Calculated properties

According to MS0, Mg<sub>2</sub>Zr<sub>4</sub>In<sub>9</sub>Pb (Cm) (close pair) (remark: doubtful: it includes the strain energy of another functional's geometry) has a pair interaction energy (negative = attractive) of -0.027 eV.

At the DFT-HSE06 level, BaWO<sub>3</sub> (Pm-3m) shows a computed energy band gap of 0.00 eV.

At the r2SCAN+SOC level, BaAu<sub>4</sub>Bi (F-43m) (remark: doubtful) shows a density of states N(E) averaged over approximately E<sub>F</sub> ± 0.4 eV of 0.343 states/eV per atom.

At the MS-B86bl level, Zr<sub>2</sub>Ti<sub>2</sub>CrN<sub>5</sub> (I4mm) (remark: not the ground state; doubtful: it includes the strain energy of another functional's geometry) shows an E<sub>form</sub> of -1.36 eV per atom.

At the DFT-PBEsol level, a thin film exposing the (100) face of MnAl (about 8 Å thick (on the ordered crystal's own axes), with In for the outermost Al) shows an electron work function of 4.45 eV.

At the r2SCAN+rVV10 level, Cr<sub>8</sub>N (P4<sub>2</sub>/mnm) (remark: doubtful: the cells may be in different spin or electronic states, so their differences needn't come from the stated change) shows a density of states N(E) averaged over approximately E<sub>F</sub> ± 0.4 eV of 0.877 states/eV per atom.

According to DFT-PBEsol, Ta<sub>5</sub>Te<sub>4</sub> (I4/m) has a V/N of 21.0 Å3/atom.

According to MS-PBEl, CuAl<sub>2</sub>Ru<sub>2</sub> (P4/m) has a computed energy band gap of 0.00 eV.

According to DFT-r2SCAN, a substitutional Zr impurity at the Y site (site 2 of 2) in Y<sub>3</sub>ScPt<sub>12</sub> (P4/mmm) (1 in 6) has a density of states N(E) averaged over approximately E<sub>F</sub> ± 0.4 eV of 0.579 states/eV per atom.

At the optB88-vdW level, ordered YInSe<sub>0.5</sub>S<sub>2.5</sub> (Cm) (remark: doubtful: it includes the strain energy of another functional's geometry) shows an alloy formation enthalpy from the P3m1 parent compounds YInSe<sub>3</sub> and YInS<sub>3</sub> of 16.39 meV per atom.

At the HSEsol level, Hf<sub>2</sub>RePt (Cmmm) shows a density of states N(E) averaged over approximately E<sub>F</sub> ± 0.4 eV of 0.368 states/eV per atom.

According to DFT-r2SCAN, a neutral Ge interstitial in SnGeS2Se2 (P3m1) (24-atom cell, from the pure elements) (remark: doubtful: it includes the strain energy of another functional's geometry) has a formation energy of 0.02 eV.

According to DFT-PBEsol, a neutral Rb vacancy (site 1 of 3) in FrRb<sub>3</sub>Se<sub>2</sub> (P-4m2) (24-atom cell, from the pure elements) has a formation energy of 2.36 eV.

At the DFT-PBEsol level, ordered Sn<sub>0.25</sub>Ge<sub>0.5</sub>Si<sub>0.25</sub>S<sub>2</sub> (P2) shows an average electron effective mass of 0.61 mₑ.

At the DFT-r2SCAN level, the neutral H interstitial in Al<sub>4</sub>NAs<sub>3</sub> (C2) (48-atom cell, from the pure elements) (remark: doubtful: it includes the strain energy of another functional's geometry) shows a formation energy of -0.41 eV.

According to DFT-PBEsol, Zr<sub>3</sub>Co<sub>2</sub>Ga<sub>4</sub> (C2/m) has a V/N of 16.1 Å3/atom.

According to DFT-r2SCAN, the (10-10) surface of YbZnPb (P63mc) (12.2 Å film) has an electron work function of 4.30 eV.

At the DFT (LDA) level, neutral interstitial Sr in Sr<sub>3</sub>PtPd<sub>8</sub> (C2/m) (36-atom cell) shows a density of states N(E) averaged over approximately E<sub>F</sub> ± 0.4 eV of 0.595 states/eV per atom.

At the DFT-r2SCAN level, a neutral Ge vacancy in Nb4B2SnGe (P-6m2) (32-atom cell) shows a mean radial displacement of the defect's first coordination shell (positive outward) of -0.013 Å and a maximum change in position of a host atom of 0.066 Å.

According to WC, a (0 1 0) slab of TiTaAl<sub>4</sub> (Cmcm) (6.1 Å film) has a computed energy band gap of 0.00 eV.

At the DFT-HSE06 level, a neutral Ir vacancy (site 2 of 2) in Ir<sub>3</sub>Pt (I4/mmm) (32-atom cell) shows a density of states N(E) averaged over approximately E<sub>F</sub> ± 0.4 eV of 0.790 states/eV per atom.

According to DFT-PBEsol, the (100) surface of TiTa2Si2 (P4/mbm) (9.9 Å film) has a density of states N(E) averaged over approximately E<sub>F</sub> ± 0.2 eV of 0.760 states/eV per atom.

At the r2SCAN+D3(BJ) level, a substitutional As impurity at the S site in ordered WS<sub>0.5</sub>Se<sub>0.5</sub>Te (P3m1) (1 in 4) shows an a-axis length of 3.393 Å, a length of lattice vector c of 13.31 Å, a ⟨d⟩ from the doped site to its 3 NNs of 2.549 Å and a relative change in volume per atom of 0.031 %.

According to r2SCAN+rVV10, neutral Sc on the Mg site in MgScPdNi (F-43m) (32-atom cell, from the pure elements) has a formation energy of -0.49 eV.